Calculations on Pd dissolved in ScAl (space group Pm-3m, #221) (rich limits from the elemental reference phases or the onset of spontaneous vacancy formation, neglecting secondary compound phases) with RPBE on r2SCAN geometries (remark: the same calculation in r2SCAN missed its lab check; may not be converged with the cell's size; this route is in doubt) yield an equilibrium E_a for Sc-vacancy-assisted diffusion from the ground-state site, Sc-rich of 3.37 eV and an equilibrium E_a for Sc-vacancy-assisted diffusion from the ground-state site, Al-rich of 1.52 eV.